Computed values

Ti5FeN6 in C2/m, neutral iron antisite on the titanium site (FeTi) (site 3 of 3), 36-atom supercell, elemental reference states by MACE-MPA-0 (machine-learned potential) (remark: not the ground state) → defect formation enthalpy ΔHf 3.62 eV
Mg3DyY2ZnSi2 in Amm2 by DFT (PBEsol) → mean atomic volume 21.1 Å3/atom
YIrAl4Si2 in P4/mmm, iron on the aluminum site (FeAl), 1 of 16 replaced by DFT (r2SCAN) → DOS near EF (about ±0.4 eV) 0.263 states/eV per atom, spin polarization near the Fermi level -1.41 %, net magnetic moment of the simulation cell (spin only) 2.386 μB, maximum local spin moment 2.648 μB
Sc4GeSe3 in I4/mmm, neutral vacancy on the germanium sublattice (VGe), 32-atom supercell, elemental reference states by N12 (remark: doubtful: it includes the strain energy of another functional's geometry) → defect formation enthalpy ΔHf 2.50 eV
PdAl2 in Fm-3m, W substituting for Pd, 1 in 16 by DFT (r2SCAN) → a-axis lattice constant 5.915 Å, mean distance between the dopant and its 8 nearest neighbours 2.596 Å, relative variation of the volume per atom 0.642 %
Sc3NiAl3Si2 in P-62m, (10-10) surface, film thickness 22.7 Å by DFT (PBEsol) → specific surface energy 1.55 J m-2
YSc2N3 in P21/m, (100) surface, 5.6 Å film by hybrid DFT (HSE06) → calculated band-gap energy 0.71 eV
Zr6C2O in Pnnm by DFT (LDA) → DOS near EF (about ±0.4 eV) 0.777 states/eV per atom
KCaBiI6 in P312 by HSE12s → calculated lowest direct bandgap 3.671 eV
CsTlBr4 in P2_12_12_1 by DFT (r2SCAN) → a-axis lattice constant 7.007 Å, lattice parameter b 7.637 Å, c 17.98 Å
Hf4O in Fdd2, (010) surface, film thickness 13.9 Å by SOGGA → DOS near EF (about ±0.2 eV) 0.848 states/eV per atom
ordered In0.6Ga0.4As0.3P0.3Sb0.4 in C222 by AM05 (remark: doubtful: it includes the strain energy of another functional's geometry) → enthalpy of formation -0.17 eV/atom